Simulation summary

DFT (r2SCAN) gives K2Y4Cu4Se9 in No. 12 a formation energy per atom of -1.51 eV atom⁻¹.
r2SCAN+rVV10 gives NiAs-type palladium monotelluride a ρ_calc of 9.07 g cm⁻³, a formation energy ΔEcp relative to the most competing phases of 14 meV/atom, a cohesive energy Ec of 3.84 eV atom⁻¹ and a D(EF) of 0.52 per eV per atom. Experimentally, it has a density of 9.18 g/cm³ (kotulskite, nickeline type) and a cohesive energy of 626 kJ/mol (heats of formation).